Simulation summary

Ti6NbMoC4 in R3m | GGA-PBEsol | a-axis lattice constant 6.031 Å | unit-cell edge length c 14.67 Å | ρ 5.648 g/cm³ | average nearest-neighbor distance 2.087 Å